Computed values

1. Si2GeC (space group P-4m2): r²SCAN ρ_calc 3.879 g/cm3, mean nearest-neighbour distance 2.075 Å, mean nearest-neighbour (NN) distance of carbon for a coordination number of 4 2.000 Å, mean nearest-neighbour (NN) distance of germanium for a coordination number of 4 2.299 Å
2. Y3RuNi2 (space group P4/mmm): r²SCAN unit-cell edge length a 3.378 Å, c lattice constant 10.13 Å, ρ_calc 6.966 g/cm3, mean nearest-neighbour distance 2.914 Å